| crystal | method | net spin moment [Bohr magnetons per atom] |
|---|---|---|
| pyrite ferrous disulfide | vdW-DF2 | 0.00 |